crystal, symmetry, method, remark, result
Pt3Pd on ZrO2, -, r2SCAN, a learned potential made the glass, work function of the parted electrode 5.15 eV; unrelaxed work of separation 1.33 J/m²
"film of cubic BP(110) on cubic Si(110), fit 2", -, r2SCAN+rVV10, -, work of separation 2.38 J/m²; shortest distance across 2.03 Å; interface dipole 0.320 eV
Ga(010)/YVO4(100) stack, -, r2SCAN+rVV10, -, spacing 1.73 Å
film of cubic GaSb(100) on cubic LaP(100), -, r2SCAN+rVV10, -, work of separation 1.00 J/m²; shortest distance across 2.38 Å; interface dipole 0.888 eV
P-3m1 MgBr2(0001) on Cmcm DyCl3(021), -, r2SCAN+rVV10, -, work of separation 0.113 J/m²; shortest distance across 3.62 Å; interface dipole 0.0137 eV
film of cubic LaTe(100) on cubic Sc2O3(100), -, r2SCAN+rVV10, -, shortest distance across 2.28 Å; interface dipole 1.94 eV
cubic NaF(100)/cubic ZnS(110), -, r2SCAN+rVV10 with HSE06 band edges, -, valence offset (film less substrate) -3.33 eV; conduction offset (film less substrate) 2.10 eV
Ti4V5Mo3B8C4, "Amm2, orthorhombic", r2SCAN, -, density 6.08 g/cm³; cohesive energy 6.60 eV/atom; states at Fermi level 0.493 per eV per atom
film of face-centered cubic Pt(111) on rhombohedral LaAlO3(0001), -, r2SCAN+rVV10, this method failed a lab check: work of separation, work of separation 1.02 J/m²
Al0.8125In0.1875As–In0.0625Al0.0625Ga0.875Sb heterointerface on In0.625Al0.375As(001), -, HSE06 + SOC, -, electron barrier from the first layer into the second 0.131 eV; hole barrier from the first layer into the second -1.15 eV; theoretical first layer's gap 1.68 eV; theoretical second layer's gap 0.669 eV
film of tetragonal ZnF2(100) on zircon-type NbBO4(110), -, r2SCAN+rVV10, -, work of separation 1.82 J/m²; shortest distance across 1.88 Å; interface dipole -0.301 eV
trigonal Ti2O(01-11) on top of cubic ZnS(110), -, r2SCAN+rVV10 with HSE06 band edges, this method failed a lab check: a barrier's change between two metals on one substrate, electron barrier 1.44 eV; hole barrier 1.97 eV
film of tetragonal Ni3P(110) on zinc-blende AgI(100), -, r2SCAN+rVV10, this method failed a lab check: work of separation, work of separation 0.926 J/m²
TiN(001)/NaTaO3(010) stack, -, r2SCAN+rVV10, -, spacing 2.13 Å
film of hexagonal Ti3Se4(11-20) on hexagonal CdSe(10-10), -, r2SCAN+rVV10, -, shortest distance across 2.63 Å; interface dipole -0.250 eV
film of face-centered cubic Au(100) on tetragonal ZnF2(110), -, r2SCAN+rVV10, this method failed a lab check: work of separation, work of separation 0.514 J/m²
cubic LiBr(100)/tetragonal Sr2TiO4(001), -, r2SCAN+rVV10 with HSE06 band edges, -, valence offset (film less substrate) 1.08 eV; conduction offset (film less substrate) 3.68 eV
Zr12O13, Amm2, r2SCAN, -, net magnetic moment 0.0 μB/atom
"P63/mmc Ru(0001) on Fddd TiSi2(001), fit 2", -, r2SCAN+rVV10, -, work of separation 5.51 J/m²; shortest distance across 2.46 Å; contact potential 1.44 eV
Zr2WRe3, "P6_3/mmc, hexagonal", r2SCAN, -, shear modulus 69 GPa; Young's modulus 190 GPa
trigonal La2O3(0001)/hexagonal MoSe2(0001), -, r2SCAN+rVV10 with HSE06 band edges, -, valence offset (film less substrate) -1.32 eV; conduction offset (film less substrate) 2.55 eV
"film of cubic GaN(100) on cubic ScAuSn(100), fit 2", -, r2SCAN+rVV10, -, work of separation 3.22 J/m²; shortest distance across 1.94 Å; interface dipole 2.52 eV
film of rhombohedral Ni3Se2(01-12) on rhombohedral B6P(10-11), -, r2SCAN+rVV10, -, shortest distance across 2.02 Å; interface dipole -0.627 eV
tetragonal ZnSiAs2(110)/cubic GaN(110), -, r2SCAN+rVV10 with HSE06 band edges, -, valence offset (film less substrate) 1.49 eV; conduction offset (film less substrate) 0.176 eV
RaLaFe2O5, "P4/mmm, tetragonal", HSE06, -, net magnetic moment 0.0 μB/atom
orthorhombic Mo2C(101) on top of rhombohedral CuAlO2(01-12), -, r2SCAN+rVV10 with HSE06 band edges, this method failed a lab check: a barrier's change between two metals on one substrate, electron barrier 2.02 eV; hole barrier 1.48 eV
rhombohedral InF3(01-12)/chalcopyrite AgAlTe2(101), -, r2SCAN+rVV10 with HSE06 band edges, -, valence offset (film less substrate) -5.81 eV; conduction offset (film less substrate) -1.33 eV
hexagonal BN(0001)/rhombohedral NiBr2(0001), -, r2SCAN+rVV10 with HSE06 band edges, -, valence offset (film less substrate) 0.825 eV; conduction offset (film less substrate) 3.06 eV
film of rhombohedral YOF(0001) on trigonal Pr2O3(0001), -, r2SCAN+rVV10, -, work of separation 1.64 J/m²; shortest distance across 2.36 Å; interface dipole 1.16 eV
CsLaO2, "R-3m, rhombohedral", HSE06, -, theoretical least direct gap 3.98 eV; theoretical band gap with spin-orbit coupling 3.90 eV
Fm-3m NbN(100) on P41212 Ti5Si4(001), -, r2SCAN+rVV10, -, work of separation 2.59 J/m²; shortest distance across 1.78 Å; contact potential -0.995 eV
tetragonal SrMoO4(001)/orthorhombic Bi2MoO6(100), -, r2SCAN+rVV10 with HSE06 band edges, -, valence offset (film less substrate) -0.733 eV; conduction offset (film less substrate) 1.40 eV